{"formula": "rhombohedral Nb6Ni16Ge3As4(0001) slab", "sg": "#166", "case": "spin-paired calculation", "xc": "r2SCAN meta-GGA", "surface energy per unit area [J/m²]": 1.9}
{"formula": "tetragonal AgNi4O8(100) slab", "sg": "#87", "xc": "r2SCAN meta-GGA", "surface energy per unit area [J/m²]": 0.9}
{"formula": "tetragonal CsIrPtSi2(001) slab", "sg": "#119", "xc": "r2SCAN meta-GGA", "surface energy per unit area [J/m²]": 0.3}
{"formula": "rhombohedral Pd8BrF15(2-1-16) slab", "sg": "#146", "xc": "r2SCAN meta-GGA", "remark": "perhaps lowered by a distortion", "surface energy per unit area [J/m²]": 0.6}
{"formula": "monoclinic Cu8HfTa7O24(010) slab", "sg": "#3", "xc": "r2SCAN meta-GGA", "surface energy per unit area [J/m²]": 0.9}
{"formula": "cubic Li3GdN2(111) slab", "sg": "#206", "xc": "r2SCAN+rVV10", "surface energy per unit area [J/m²]": 1.1}
{"formula": "rhombohedral BaCaNI(10-17) slab", "sg": "#160", "xc": "r2SCAN meta-GGA", "surface energy per unit area [J/m²]": 0.3}
{"formula": "orthorhombic GdSc23Te12S24(101) slab", "sg": "#25", "xc": "r2SCAN+rVV10", "surface energy per unit area [J/m²]": 0.6}
{"formula": "BaLaAlTiO6", "sg": "P4mm", "case": "(001) surface", "xc": "r2SCAN meta-GGA", "remark": "may be polar", "surface energy per unit area [J/m²]": 1.3}
{"formula": "Hf2InN", "sg": "P63/mmc", "case": "(0001) surface", "xc": "r2SCAN meta-GGA", "surface energy per unit area [J/m²]": 1.9}
{"formula": "tetragonal Ti2BN(001) slab", "sg": "#141", "xc": "r2SCAN meta-GGA", "surface energy per unit area [J/m²]": 2.0}
{"formula": "KNa3", "sg": "P63/mmc", "case": "(20-21) surface", "xc": "r2SCAN meta-GGA", "surface energy per unit area [J/m²]": 0.2}
{"formula": "tetragonal Ti2Ru4SnGe(103) slab", "sg": "#141", "xc": "r2SCAN meta-GGA", "surface energy per unit area [J/m²]": 2.5}
{"formula": "orthorhombic La3Ni2Cu9(010) slab", "sg": "#71", "case": "spin-paired calculation", "xc": "r2SCAN meta-GGA", "surface energy per unit area [J/m²]": 1.2}
{"formula": "orthorhombic MgW2N4(310) slab", "sg": "#58", "xc": "r2SCAN meta-GGA", "surface energy per unit area [J/m²]": 1.1}
{"formula": "orthorhombic YAgS2(001) slab", "sg": "#62", "xc": "r2SCAN meta-GGA", "remark": "perhaps lowered by a distortion", "surface energy per unit area [J/m²]": 0.6}